1. RuSi (space group #221), in uniaxial strain normal to (100), lateral lattice held: DFT (PBEsol) (remark: not checked against measurements; in r2SCAN an instability sets in before the peak) ideal strength in uniaxial strain (first peak of the true stress) 48.8 GPa, engineering tensile strain at the peak stress 42 %